DFT results

Co (space group #225), fully relaxed (111)[11-2] shear deformation; DFT-PBEsol (remark: past the first instability in PBEsol); minimum eigenvalue of the acoustic tensor at 10.5% shear strain 37.3 GPa; minimum eigenvalue of the acoustic tensor at 12.2% shear strain 29.0 GPa
NbAl3 (space group I4/mmm), D022 structure, in tension along [100], other stresses relaxed; DFT-r2SCAN; stiffness of the softest long-wavelength acoustic mode at a tensile strain of 10% 56.7 GPa; stiffness of the softest long-wavelength acoustic mode at a tensile strain of 12.5% 38.8 GPa
Ni2Si (space group Pnma), Co2Si-type structure, axes b < a < c, in tension along [100], other stresses relaxed; DFT-r2SCAN; stiffness of the softest long-wavelength acoustic mode at a tensile strain of 6.2% 12.4 GPa